- C on Si's site with added F near the interface of nitrided SiO2 on the polar faces of 4H-SiC, interface 1 of nitrided SiO2 on Si-face 4H-SiC (0001), 0.7 Å into the 4H-SiC: r2SCAN (remark: one site in one model; the same calculation in HSE06 missed its lab check) +1/-1 trap level above the valence band edge of 4H-SiC 1.13 eV